We ran r2SCAN and PBEsol+U on GaMo4Te4Se4 in F-43m and found that its electronic dielectric constant is 14.6, its ionic contribution to the dielectric constant is 0.31, its refr. index is 3.82, its birefringence is 0.000, its optical reflectivity at photon energies below Eg is 0.342 and its electronic contribution to the polarizability is 60.5 Å³ per formula unit.

When MgTi2VO6 in R3 is calculated with HSE06 hybrid DFT, the electronic dielectric constant is 6.79, the refr. index is 2.61, the birefringence is 0.174, the optical reflectivity at photon energies below Eg is 0.198 and the electronic contribution to the polarizability is 16.2 Å³ per formula unit.

We ran r2SCAN and HSE06 on Cs3PuO4(OH)2·3H2O in C2/c and found that its electronic dielectric constant is 2.65, its ionic contribution to the dielectric constant is 4.52, its refr. index is 1.63, its birefringence is 0.077, its optical reflectivity at photon energies below Eg is 0.057 and its electronic contribution to the polarizability is 24.4 Å³ per formula unit.

We ran HSE06 hybrid DFT on LaMg2TaN4 in Pmn21 and found that its electronic dielectric constant is 5.16, its refr. index is 2.27, its birefringence is 0.122, its optical reflectivity at photon energies below Eg is 0.151 and its electronic contribution to the polarizability is 16.7 Å³ per formula unit.

We ran r2SCAN meta-GGA on Ag2SeF6 in C2/m (remark: has imaginary modes) and found that its electronic dielectric constant is 3.31, its refr. index is 1.82, its birefringence is 0.068, its optical reflectivity at photon energies below Eg is 0.084, its electronic contribution to the polarizability is 13.6 Å³ per formula unit and its ωLO,max is 496 cm^-1.

When Ni3Ti3Te2O16 in Cm is calculated with HSE06 hybrid DFT, the electronic dielectric constant is 5.02, the refr. index is 2.24, the birefringence is 0.391, the optical reflectivity at photon energies below Eg is 0.146 and the electronic contribution to the polarizability is 37.6 Å³ per formula unit.

We ran HSE06 hybrid DFT on Ca2Ta2O7 in Cmc21 and found that its electronic dielectric constant is 3.92, its refr. index is 1.98, its birefringence is 0.054, its optical reflectivity at photon energies below Eg is 0.108 and its electronic contribution to the polarizability is 17.0 Å³ per formula unit.

When CrB2O6 in Ibam is calculated with r2SCAN meta-GGA (remark: has imaginary modes), the electronic dielectric constant is 4.29, the ionic contribution to the dielectric constant is 10.7, the refr. index is 2.07, the birefringence is 0.466, the optical reflectivity at photon energies below Eg is 0.122 and the electronic contribution to the polarizability is 11.9 Å³ per formula unit.